Simulation summary

We ran DD-r²SCANH on a cobalt-for-copper substitution in stannite copper zinc germanium sulfide (I-42m, tetragonal) (1-in-10 replacement) and found that its computed gap between filled and empty levels is 0.878 eV, its net spin moment of the cell is 2 μB and its largest spin moment on one atom is 1.880 μB. When a chlorine-for-tellurium substitution in In4BiTe2 (I41/amd, tetragonal) (1-in-8 replacement) is calculated with r²SCAN+D3(BJ)-ATM, the computed gap between filled and empty levels is 0.000 eV. When Ge5Si (P31m, trigonal) is calculated with DFT-LDA, the computed gap between filled and empty levels is 0.000 eV. We ran GAM on a bromine-for-tellurium substitution (site 1 of 2) in Pb5HgTe6 (C2/m, monoclinic) (1-in-24 replacement) and found that its computed gap between filled and empty levels is 0.000 eV. When a hafnium-for-tungsten substitution in tetragonal tungsten trioxide (P4/nmm, tetragonal) (25% Hf substitution) is calculated with r2SCAN meta-GGA, the computed gap between filled and empty levels is 0.000 eV. We ran WC on the neutral antimony vacancy (site 4 of 4) in In5Ga3As4Sb4 (P1, triclinic) (32-atom simulation cell) and found that its computed gap between filled and empty levels is 0.000 eV. When Cu4Zn2Sn2CSe7 (Cm, monoclinic) (intermediate defect pair) is calculated with DFT (PBEsol), the computed gap between filled and empty levels is 0.000 eV. We ran HISS on a nitrogen-for-oxygen substitution in a sheet of H2P2ZrO6 (1-in-18 replacement) and found that its computed gap between filled and empty levels is 3.832 eV, its net spin moment of the cell is 1 μB and its largest spin moment on one atom is 0.578 μB. We ran HSE06 hybrid DFT on the neutral antimony vacancy (site 1 of 4) in In3AsSb2 (P3m1, trigonal) (36-atom simulation cell) and found that its computed gap between filled and empty levels is 0.000 eV. When Sc6GaN7 (I4/mmm, tetragonal) is calculated with vdW-DF3-opt2, the computed gap between filled and empty levels is 0.060 eV. When a phosphorus-for-oxygen substitution (site 7 of 8) in AgNb3O8 (Cm, monoclinic) (1-in-24 replacement) is calculated with HSE06 hybrid DFT, the computed gap between filled and empty levels is 1.158 eV, the net spin moment of the cell is 1 μB and the largest spin moment on one atom is 0.263 μB. We ran PBEsol+D3(BJ) on an antimony-for-tellurium substitution in Hg3Se2Te (Cc, monoclinic) (1-in-6 replacement) and found that its computed gap between filled and empty levels is 0.000 eV. When the neutral indium vacancy (next to 4 P) in In4NP3 (Amm2, orthorhombic) (32-atom simulation cell) is calculated with DFT (PBEsol), the computed gap between filled and empty levels is 0.000 eV. We ran DFT (PBEsol) on a lithium-for-zinc substitution (site 2 of 2) in CdHg2Zn2Te5 (P1, triclinic) (1-in-6 replacement) and found that its computed gap between filled and empty levels is 0.000 eV. We ran OFR2 on a neutral phosphorus antisite on the indium site (next to 4 Sb) in In2Ga2PSb3 (P3m1, trigonal) (32-atom simulation cell) and found that its computed gap between filled and empty levels is 0.000 eV. We ran HSE06 hybrid DFT on a phosphorus-for-nickel substitution in barium nickelate (P63mc, hexagonal) (16.7% P substitution) and found that its computed gap between filled and empty levels is 1.129 eV and its net spin moment of the cell is 1 μB. We ran SCAN+rVV10 on a copper-for-mercury substitution (site 4 of 4) in Hg7STe6 (I-4m2, tetragonal) (1-in-14 replacement) and found that its computed gap between filled and empty levels is 0.000 eV. When a bromine-for-sulfur substitution (site 4 of 8) in WMo4S8Se2 (Cm, monoclinic) (1-in-24 replacement) is calculated with r²SCAN+rVV10, the computed gap between filled and empty levels is 0.020 eV. When the neutral indium vacancy (site 2 of 5) in In5Ga2As7 (R3m, rhombohedral) (42-atom simulation cell) is calculated with HSE06 hybrid DFT, the computed gap between filled and empty levels is 0.000 eV and the largest spin moment on one atom is 0.098 μB. We ran MS-B86bl on In3Al3PSb5 (P3m1, trigonal) and found that its computed gap between filled and empty levels is 0.000 eV. When a silicon-for-tin substitution in CdSnPSb (P1, triclinic) (1-in-10 replacement) is calculated with optB86b-vdW, the computed gap between filled and empty levels is 0.058 eV. When a neutral hafnium antisite on the magnesium site (13-fold site) in Mg2Hf2Pt3 (R3m, rhombohedral) (28-atom simulation cell) is calculated with HSE06 hybrid DFT, the computed gap between filled and empty levels is 0.000 eV. We ran HSE06 hybrid DFT on a silicon-for-phosphorus substitution (next to 4 Al) in In3Al3P2As4 (P3m1, trigonal) (1-in-6 replacement) and found that its computed gap between filled and empty levels is 0.000 eV. We ran r2SCAN meta-GGA on a tellurium-for-aluminum substitution (site 1 of 2) in strontium dialuminate (C2/c, monoclinic) (1-in-8 replacement) and found that its computed gap between filled and empty levels is 1.134 eV. When BaCu3O4 (Cmmm, orthorhombic) is calculated with optPBE-vdW (remark: doubtful: the moment doesn't fit the electron count, so bands are partly filled on this k-mesh), the computed gap between filled and empty levels is 0.000 eV. We ran B3LYP on a neutral arsenic antisite on the gallium site (site 1 of 5) in Ga5Al3As8 (P1, triclinic) (32-atom simulation cell) and found that its computed gap between filled and empty levels is 0.711 eV. We ran LDA (VWN) on a neutral nickel interstitial in LaNiBi (F-43m, cubic) (24-atom simulation cell) and found that its computed gap between filled and empty levels is 0.000 eV. When a neutral Pt vacancy in Fr2PtH4 (I4/mmm) (28-atom cell) is calculated with DD-RSH-CAM, the computed gap between filled and empty levels is 2.911 eV. We ran r2SCAN meta-GGA on the neutral indium vacancy (site 4 of 4) in In6NP4As (R3, rhombohedral) (24-atom simulation cell) and found that its computed gap between filled and empty levels is 0.000 eV. We ran HSE06 hybrid DFT on a barium-for-rubidium substitution in RbKCa2Sb2 (P4mm, tetragonal) (1-in-4 replacement) and found that its computed gap between filled and empty levels is 0.000 eV. We ran DFT (PBEsol) on a neutral As vacancy (site 1 of 5) in In4Ga3P2As5 (R3m) (42-atom cell) (remark: doubtful: the moment doesn't fit the electron count, so bands are partly filled on this k-mesh) and found that its computed gap between filled and empty levels is 0.000 eV. When Fe substituting for Ni in NiB2SiO6 (R-3) (1 in 7) is calculated with HSE06 hybrid DFT, the computed gap between filled and empty levels is 3.502 eV, the net spin moment of the cell is 16 μB and the largest spin moment on one atom is 3.707 μB.